- VRh8, (100) film, about 8 Å thick ({110} on the underlying cubic axes), with Ni for the outermost Rh: PBEsol density of states within about 0.2 eV of the Fermi energy 1.533 states/eV per atom, spin polarisation of the electronic states near the Fermi level -4.88 %, largest atomic spin magnetic moment 0.379 μB